* bare Al(111), recoil ejection of Al from the surface, kick 50° from the outward normal at a random open azimuth to the Al atom, which has 9 Al-Al bonds to the surface and is outermost, 0.83 nm² cell at 0 K, one trajectory after a recoil of 6.658 eV: r²SCAN molecular dynamics E_kin,⊥ of the Al atom at 12.02 fs 2.62 eV, E_kin,⊥ of the Al atom at 24.18 fs 3.11 eV, E_kin,⊥ of the Al atom at 34.03 fs 3.41 eV, E_kin,⊥ of the Al atom at 44.16 fs 3.10 eV, E_kin,⊥ of the Al atom at 54.9 fs 2.58 eV, E_kin,⊥ of the Al atom at 68.57 fs 1.94 eV